reaction Rh(acac)3* → Rh(CH3C(O)CHC(CH2)O)(acac)2* + H* on Rh(111) precovered with 3.8 NH per nm², 1.57 nm² cell, acac: acetylacetonate by harmonic transition-state theory on r2SCAN+rVV10//rev-vdW-DF2 (remark: the same calculation in rev-vdW-DF2 missed its lab check on clean surfaces' barriers; the slab's lower magnetic state isn't used; may be too fast, as any rise to the separated fragments isn't counted) => log10(kf/s⁻¹) at 200 °C 9.6, log10(kf/s⁻¹) at 300 °C 10.4, log10(kf/s⁻¹) at 400 °C 10.9
bare W(110), tetrakis(ethylmethylamido)hafnium adsorbed on a full inhibitor layer of ethanol (bound by EtOH → C2H5O* + ½ H2; 6.7 per nm²), less one molecule per cell,, 1.48 nm² cell by rev-vdW-DF2//r2SCAN+rVV10 (remark: not checked against measurements; the reference layer relaxed to a lower form) => molecular adsorption energy (negative if bound) -0.72 eV
PbSnO3 (hexagonal, 4H polytype), fully relaxed by r2SCAN+rVV10 (remark: not checked against measurements; the 4H hexagonal cell's phonons weren't tested) => total energy with respect to the perovskite phase 360.8 meV per formula unit
TaC [Fm-3m], Cu on Ta's site by PBEsol on r2SCAN geometries (remark: not checked against measurements) => defect formation energy of dissolved Cu, chemical potentials fixed by bulk Cu and bulk Ta 4.30 eV
Al single atom + V_S(top) in free-standing 1T-SnS2 monolayer by RPBE on r2SCAN+rVV10 geometries (remark: the same calculation in r2SCAN+rVV10 missed its lab check; may not be converged; the highest hop lies on one face, not in the crossing) => transition-state energy for penetration relative to the free atom -1.99 eV, transition-state energy for passing through the sheet, relative to an adatom on the pristine sheet 1.20 eV
low-density a-InGaZnO4 (ρ = 4.75 g/cm³), O atom (of a hydroxyl; neighbours In at 2.08 Å (which has 4 O), In at 2.18 Å (6 O); H at 0.977 Å; 0.98 Å from the defect) at interstitial H (charge -1; as a hydroxyl; nearest metals In at 2.6 Å, Zn at 2.7 Å, In at 2.7 Å, Ga at 3.0 Å and Ga at 3.1 Å) by r²SCAN (remark: not checked against measurements; a learned potential made the glass; metals trap two of the electrons, and in HSE06 such forms are almost never as stable as charge +1; without the cell's charged background, about 0.2 eV higher per unit of positive charge; with the core hole its sign may differ) => initial-state contribution to the O 1s binding energy shift from the average over O atoms in the defect-free film 0.40 eV, defect-induced initial-state shift in the O 1s binding energy of the same atom 0.69 eV
diamond cubic Si [Fd-3m], Sn on Si's site next to a vacancy of Si, charge -2, atom: Sn with 6 Si at 2.81 Å, part of the defect by r2SCAN ΔSCF (remark: such values missed their lab check, which had only other elements; one k-point can split like atoms by about 0.3 eV) => Sn 3d core-level shift with respect to Sn_Si in the 0 charge state -0.51 eV, initial-state contribution to the Sn 3d core-level shift relative to substitutional Sn on the Si site in charge state 0 -0.47 eV, final-state component of the Sn 3d CLS (vs. Sn_Si with q = 0) -0.04 eV
initially bare Cu(110), after adsorbing 2.8 Cl per nm², reaction Cl(g) → Cl(surface), 0.72 nm² cell by rev-vdW-DF2//r2SCAN+rVV10 (remark: r2SCAN+rVV10 missed its lab check) => mean energy of reaction for building up this coverage from zero -3.61 eV